Formula; Space group; Case; Theory; Remark; Result; experiment
Sr2TiPbO6; No. 12; -; hybrid DFT (HSE06); -; V/N 13.1 Å³/atom; -
RbBiTe2; No. 166; -; DFT (LDA); -; calculated E_g (direct) 1.242 eV; -
Ge4SSe2Te; No. 99; -; DFT (PBEsol); -; lowest optical phonon frequency at Γ (imaginary shown as negative) -104.3 cm^-1; -
CaBiS2Cl; C2/m; -; AM05; -; V/N 26.4 Å³/atom; -
Sr2ScNbO6; No. 225; -; BEEF-vdW; -; calculated E_g (direct) 2.800 eV; -
KH2SI; No. 51; -; hybrid DFT (HSE06); -; formation energy from the elements -0.77 eV/atom; -
TaP; No. 109; biaxial ε_∥ = -1.6%, (001) plane; vdW-DF2; -; "strain energy 9.946 meV atom⁻¹; average in-plane normal stress (+ tensile, − compressive) -5.903 GPa"; -
TaHfW3; No. 107; -; DFT (PBEsol); -; "c-axis resistivity–mean free path product 11.81 10⁻¹⁶ Ω m²; Poisson's ratio (Hill) 0.332; longitudinal sound speed in the polycrystalline material 4.411 km/s; speed of sound (shear waves, polycrystal) 2.211 km/s; Debye temperature from elastic constants 287.9 K"; -
AgAuIn2S4; I-4; -; hybrid DFT (HSE06); -; calculated E_g (direct) 0.908 eV; -
NiCr2SnO6; R3; -; DFT (PBEsol); -; maximum local spin moment 2.506 μ_B; -
Ag5In; No. 155; -; DFT (r2SCAN); -; electronic DOS in a window of about ±0.2 eV centered on the Fermi energy 0.270 states/eV per atom; -
Al7P2As2Sb3; I-4m2; -; hybrid DFT (HSE06); -; electron effective mass m* 0.25 m_0; -
Mg4LiAg2; No. 166; -; HSEsol+SOC; -; electronic DOS in a window of about ±0.2 eV centered on the Fermi energy 0.331 states/eV per atom; -
zinc-blende MgSe; -; -; HSE06+BSE; -; BSE refractive index at 589 nm 2.388; MgSe (phase not stated): refractive index = 2.44 (at 589 nm)
Ca2LaTaO6; R-3; +0.8% biaxial strain in the (0001) plane; r2SCAN+rVV10; -; V/N 14.5 Å³/atom; -
Ga4TeS3; No. 156; -; r2SCAN+D3(BJ); -; V/N 23.7 Å³/atom; -
Pb2SeTe; No. 129; biaxial ε_∥ = +0.8%, (001) plane; r2SCAN+rVV10; -; V/N 32.1 Å³/atom; -
HfZrCo2Zn; Imm2; +0.75% uniaxial strain along [010]; OFR2; -; "electronic DOS in a window of about ±0.2 eV centered on the Fermi energy 0.886 states/eV per atom; strain energy 0.469 meV atom⁻¹; σ (uniaxial, tension positive) 1.442 GPa"; -
Zr4NiCu; No. 97; -; hybrid DFT (HSE06); without LO-TO splitting; highest phonon wavenumber at q = 0 (without LO–TO splitting) 216 cm^-1; -
BiSbSTe2; No. 8; -2% axial strain in the [010] direction; rVV10; -; "strain energy 2.243 meV atom⁻¹; σ (uniaxial, tension positive) -1.130 GPa"; -
Rh5Au; No. 123; fixed Pt5Au cell; DFT (r2SCAN); -; lowest optical phonon frequency at Γ (imaginary shown as negative) 55.71 cm^-1; -
ScRh2PtB; No. 123; -; hybrid DFT (HSE06); -; lowest optical phonon frequency at Γ (imaginary shown as negative) 97.93 cm^-1; -
ScZrRuCo; No. 99; -; TPSS; -; "electronic DOS in a window of about ±0.2 eV centered on the Fermi energy 0.426 states/eV per atom; average band velocity magnitude at E_F 3.425 10⁵ m/s"; -
MgCd2S3; No. 156; biaxial ε_∥ = +3.6%, (0001) plane; PET-OMAD-S (machine-learned potential); -; "average lattice thermal conductivity at room temperature 10.39 W m-1 K-1; basal-plane (⊥ c) lattice thermal conductivity at room temperature 11.93 W m-1 K-1; lattice thermal conductivity parallel to c (300 K) 7.301 W m-1 K-1; average lattice thermal conductivity of the isotopically pure crystal at room temperature 10.70 W m-1 K-1"; -
BaCa2P2; No. 164; -; DFT (r2SCAN); -; "lowest optical phonon frequency at Γ (imaginary shown as negative) 84.05 cm^-1; mean electronic dielectric constant ε_∞ 6.079; polarization-averaged long-wavelength refractive index 2.466"; -
Pb3SnSe4; No. 123; -; PET-OMat-S (machine-learned potential); -; formation energy from the elements -0.53 eV/atom; -
Ru3PtAl4; Pmmm; -; DFT (PBEsol); -; K_0 218 GPa; -
Ti3S5Se; No. 156; -; rVV10; -; K_0 46 GPa; -
AlGaPN; No. 119; -; hybrid DFT (HSE06); -; calculated energy gap 0.00 eV; -
Rb2NaRhBr6; No. 164; -; DFT (r2SCAN); -; calculated energy gap 1.83 eV; -
Zn2Ga2O5; No. 160; -; r2SCAN+D4; -; static k value 12.0; -
LaGd2In; No. 123; -; PBEsol+SOC; not the ground state; magnetic moment 3.63 μB per atom; -